Calculated properties

1. clean α-Al₂O₃(0001) slab, surface Al atom (bonded to 3 O, and to Br of the adsorbate; 0.4 Å above the adsorbate-free surface's top heavy atom; one of 3 alike) beside intact adsorbed TiBr4, at a coverage of 0.73/nm²: r2SCAN ΔSCF on r2SCAN+rVV10 geometries (remark: its lab check passed, but had no case like this; partly dissociated, with a bond stretched by over 18%) Al 2p3/2 core-level shift with respect to the substrate line 0.25 eV, initial-state Al 2p3/2 chemical shift referenced to the substrate signal 0.19 eV, core-hole screening contribution to the Al 2p3/2 BE shift relative to the substrate signal 0.06 eV